Calculated properties

Q: What does HISS give for Ba2CoB2O6 (space group C2/m, #12) (remark: not the ground state)?
A: The magnetic moment is 0.27 μB/atom.

Q: What does HLE16 give for the (11-20) surface of PbRuTeO6 (space group P312) (10.5 Å film)?
A: The magnetic moment is 0.15 μB/atom.

Q: What does optPBE-vdW give for Sr2UCuAgS5 (space group Cm, #8)?
A: The magnetic moment is 0.20 μB/atom.

Task: estimate the rev-vdW-DF2 result for Hf2VS2Se4 (space group Cm, #8).
Answer: magnetic moment 0.12 μB/atom

Q: What does HSE06 give for MnCo3Ga2 (space group Cmmm, #65) (remark: doubtful: the cells may be in different spin or electronic states, so their differences needn't come from the stated change)?
A: The magnetic moment is 1.11 μB/atom.

Q: What does PBEsol+SOC give for Ni7Al(100) (space group I4/mmm, #139) (film thickness 3.5 Å)?
A: The magnetic moment is 0.46 μB/atom.

Task: estimate the r2SCAN result for VHf2Se2S4 (space group C2/m, #12).
Answer: magnetic moment 0.12 μB/atom

Task: estimate the r2SCAN+rVV10 result for BaFeO6I(11-20) (space group P312, #149) (film thickness 7.9 Å) (remark: not the ground state).
Answer: magnetic moment 0.41 μB/atom

Task: estimate the HSE06 result for the (110) surface of Fe5Sn (space group C2/m) (14.2 Å film).
Answer: magnetic moment 2.40 μB/atom

Task: estimate the r2SCAN result for Co7Ga3(110) (space group C2/m, #12) (film thickness 7.6 Å).
Answer: magnetic moment 1.17 μB/atom

Task: estimate the vdW-DF-cx result for Cr3Rh7(100) (space group C2/m, #12) (film thickness 13.2 Å) (remark: not the ground state).
Answer: magnetic moment 0.50 μB/atom

Q: What does HSE06 give for the (010) surface of Mn2Pt6Ni (space group Fmmm) (11.3 Å film) (remark: not the ground state)?
A: The magnetic moment is 1.21 μB/atom.

Task: estimate the HSE12s result for AuBe5-type HfNi5.
Answer: magnetic moment 0.50 μB/atom

Task: estimate the PBEsol result for Ni2MnGa(100) (space group I4/mmm, #139) (film thickness 7.5 Å).
Answer: magnetic moment 1.05 μB/atom

Task: estimate the LDA result for IrIn2O6(001) (space group P4_2/mnm, #136) (film thickness 19.7 Å).
Answer: magnetic moment 0.00 μB/atom

Q: What does optPBE-vdW give for U2Co3Si(10-10) (space group P6_3/mmc, #194) (film thickness 4.4 Å)?
A: The magnetic moment is 0.56 μB/atom.

Q: What does rVV10+SOC give for Fe2Pt3Al (space group Cmmm, #65)?
A: The magnetic moment is 1.03 μB/atom.

Q: What does optB88-vdW give for a film with its surfaces parallel to the (100) planes of Co3PtPd2 (thickness ≈ 11 Å, indices referred to the ordered cell, Ir substituted for the outermost Pd)?
A: The magnetic moment is 1.13 μB/atom.

Q: What does LDA give for MnAl6Si2(10-10) (space group P-62m, #189) (film thickness 5.9 Å)?
A: The magnetic moment is 0.15 μB/atom.

Q: What does BEEF-vdW give for PtCoGe (space group P3m1)?
A: The magnetic moment is 0.18 μB/atom.

Task: estimate the rMS-RPBEl result for CaLaCo4P4(101) (space group P4/mmm, #123) (film thickness 14.2 Å).
Answer: magnetic moment 0.14 μB/atom

Task: estimate the HSE06 result for VNbO4(001) (space group I4_1/a, #88) (film thickness 5.1 Å).
Answer: magnetic moment 0.33 μB/atom

Task: estimate the HSEsol result for ZnVO3(010) (space group Cmcm, #63) (film thickness 15.2 Å).
Answer: magnetic moment 0.20 μB/atom

Q: What does PBEsol give for SmAuBi2(100) (space group P4/nmm, #129) (film thickness 4.6 Å)?
A: The magnetic moment is 1.43 μB/atom.